According to PET-MAD-S 1.6 (machine-learned potential), Hf2Nb3N5 [No. 166] has a softest optical mode frequency at q = 0 (negative if unstable) of 78.50 cm^-1.

At the SevenNet-0 (machine-learned potential) level, Ca2TiZrO6 [P4/mmm] shows a softest optical mode frequency at q = 0 (negative if unstable) of -259.8 cm^-1.

According to EAM (force field), NiAu7 [No. 225] has a softest optical mode frequency at q = 0 (negative if unstable) of 41.76 cm^-1.

According to PET-OMat-S (machine-learned potential), TlRbH2 [P4/mmm] has a softest optical mode frequency at q = 0 (negative if unstable) of -169.4 cm^-1.

At the PET-OMat-S (machine-learned potential) level, RhCo [Pm] shows a softest optical mode frequency at q = 0 (negative if unstable) of 96.83 cm^-1.

According to PBE, Ti2GaAl [P4/mmm] (+2.25% biaxial strain in the (001) plane, other dimensions held) has a softest optical mode frequency at q = 0 (negative if unstable) of 143.2 cm^-1.

At the BLYP level, Sn2PbSi [No. 115] shows a softest optical mode frequency at q = 0 (negative if unstable) of 38.04 cm^-1.

At the PBE level, Nb2CSn MAX phase [P63/mmc] shows a softest optical mode frequency at q = 0 (negative if unstable) of 71.61 cm^-1.

At the MACE-MPA-0 (machine-learned potential) level, TiNbCu4 [No. 216] shows a softest optical mode frequency at q = 0 (negative if unstable) of 83.61 cm^-1.

According to PBEsol, NbWO4 [No. 65] has a softest optical mode frequency at q = 0 (negative if unstable) of 127.5 cm^-1.

According to PBEsol, aphthitalite (K3NaS2O8) has a softest optical mode frequency at q = 0 (negative if unstable) of 36.14 cm^-1, an average ε∞ of 2.371, a directionally averaged long-wavelength refractive index of 1.540 and a birefringence n∥ − n⊥ relative to the optic axis of 0.014. Measurements on it find a refractive index of 1.491 (glaserite, at 589 nm, in the basal plane, 298 K) and a size of the birefringence of 0.006 (glaserite).

At the MACE-MPA-0 (machine-learned potential) level, NaLaHf2O6 [No. 123] shows a softest optical mode frequency at q = 0 (negative if unstable) of -71.84 cm^-1.

At the MACE-MPA-0 (machine-learned potential) level, Ge3CO8 [No. 5] shows a softest optical mode frequency at q = 0 (negative if unstable) of 72.84 cm^-1.

According to SevenNet-0 (machine-learned potential), rhombohedral KNbO3 [No. 160] (at 6 GPa) has a softest optical mode frequency at q = 0 (negative if unstable) of 167.2 cm^-1.

At the MACE-MPA-0 (machine-learned potential) level, MgLaLuO4 [I4mm] shows a softest optical mode frequency at q = 0 (negative if unstable) of -125.0 cm^-1.

At the PBEsol level, a two-dimensional structure of BN (+1% biaxial strain in its plane) shows a softest optical mode frequency at q = 0 (negative if unstable) of 805.2 cm^-1.